Computed values

When a neutral indium-site vacancy (VIn) (site 3 of 8) in In8P5As3 (#156) (48-atom host supercell, chemical potentials taken from the elemental phases) is calculated with vdW-DF-cx (remark: doubtful: it includes the strain energy of another functional's geometry), the energy of formation is 3.0 eV.

When Fe5Ir (Cmmm) is calculated with hybrid DFT (HSE06), the magnetic moment per atom is 2.5 Bohr magnetons per atom.